formula & symmetry & case & experiment & method & remark & magnetization M [μB/atom] \\
\hline
FeMoAs$_{2}$ & Pmn2$_{1}$ & -3% biaxial strain in the (100) plane & - & PBE & - & 0.50 \\
cobaltous bromide & - & sheet, on the lattice of CoCl2 & - & PBEsol & - & 0.96 \\
MoVS$_{4}$ & P$\bar{6}$m2 & - & - & rev-vdW-DF2 & - & 0.12 \\
Lu$_{2}$Mn$_{2}$Ga$_{2}$O$_{9}$ & Pbam & - & - & r2SCAN & - & 0.00 \\
TiCo$_{2}$Ni & P4/mmm & -0.8% biaxial strain in the (100) plane & - & LDA & - & 0.30 \\
Ag$_{6}$Ti$_{2}$MnF$_{18}$ & P$\bar{3}$m1 & - & - & PBE+U & - & 0.11 \\
Mn$_{5}$CuF$_{12}$ & Cmmm & - & - & PBE+U & - & 0.22 \\
BaMn$_{2}$Ge$_{2}$O$_{7}$ & Cmcm & - & - & r2SCAN & - & 0.00 \\
MnZnSe$_{2}$ & P3m1 & -2.4% biaxial strain in the (11-20) plane & - & AM05 & - & 1.25 \\
CsMg$_{2}$V$_{3}$O$_{10}$ & P4/mmm & - & - & PBE+U & - & 0.00 \\
CaCoNiP$_{2}$ & I$\bar{4}$m2 & +1.2% uniaxial strain along [001] & - & PBEsol & - & 0.16 \\
SrFeCO2 & P4/mmm & spins alternating (100) planes & - & PBE & - & 0.00 \\
V$_{2}$Te$_{3}$ & R$\bar{3}$ & +2% biaxial strain in the (0001) plane & - & PBEsol & - & 0.81 \\
Cu$_{2}$CoNi$_{9}$O$_{16}$ & P$\bar{4}$m2 & - & - & r2SCAN & - & 0.04 \\
CrVS$_{4}$ & P2/m & -1.5% biaxial strain in the (001) plane & - & PBE+D3(BJ) & - & 0.00 \\
α-iron(II) sulphate & - & +2.4% uniaxial strain along [100], other dimensions held & - & HSE03 & - & 0.67 \\
VTaSe$_{4}$ & P$\bar{6}$m2 & +0.8% biaxial strain in the (0001) plane & - & PBE+D3(BJ) & - & 0.15 \\
ScLaBiFeO$_{6}$ & R3 & +0.8% biaxial strain in the (0001) plane & - & PBE & - & 0.50 \\
RbFeTe$_{2}$ & C2/c & -1.5% biaxial strain in the (100) plane & - & PBE & - & 0.00 \\
α-MnS & Fm-3m & +2.4% biaxial strain in the (001) plane & - & revPBE & not the ground state & 2.33 \\
gamma-nickel & - & - & saturation moment per atom 0.6 μB (fcc) & revPBE & - & 0.63 \\
AgCrO2 & P2/m & - & - & PBEsol+U & - & 0.00 \\
Cr$_{3}$CoS$_{4}$Br$_{4}$ & - & sheet, +2.4% uniaxial strain along a shortest lattice vector & - & HSE06 & - & 0.75 \\
cobalt metal & Fm$\bar{3}$m & - & saturation moment per atom 1.75 μB (fcc) & PBEsol+SOC & - & 1.66 \\